First-principles data

| Formula | System | Method | Remark | E_seg (vs. film center, < 0 favorable) [eV per Nd] |
|---|---|---|---|---|
| M-phase (P21/c) ZrO₂ (1̄11) film with 6 layers of metal ions and vacuum on both sides | clean surfaces, 2 Nd substituting for Zr and 1 O vacancy per 44 Å² cell, dopants in the surface cation layer | r2SCAN+rVV10 | this method missed its lab check | -1.200 |
| freestanding (100)-oriented HfO₂ thin film 6 cation layers thick, cut from the ferroelectric orthorhombic Pca2_1 phase | clean 1×2 slab, polar direction c, 1 V_O and 2 substitutional Nd on Hf sites per 51 Å² cell, dopants in cation layer 2 (surface = 1) | one-shot HSE06 on r2SCAN+rVV10 orbitals and geometries | the same calculation in r2SCAN+rVV10 missed its lab check; the doped film is only metastable; the doped film is only metastable with the dopants in the middle; includes a rearrangement of a face with the dopants in the middle | -0.150 |